Simulation summary

Cd4ZnS4Se in R3m / DFT-LDA / hole mass (harmonic mean over directions) 0.232 m_e